compound, case, functional, result
silicon (Si), "manganese interstitial, spin-5/2 center with charge +2 and near-Td symmetry", PBEsol on HSE06 geometries, summed spin population Σρ(Mn) 3.25 electrons; summed spin population Σρ(Si) 1.74 electrons
zinc oxide (ZnO), "manganese atom occupying a zinc lattice site, +1 charge state, spin-2, near-Cs symmetry", DD-PBE0 on HSE06 geometries, summed spin population Σρ(Mn) 3.72 electrons; summed spin population Σρ(O) 0.23 electrons; summed spin population Σρ(Zn) 0.04 electrons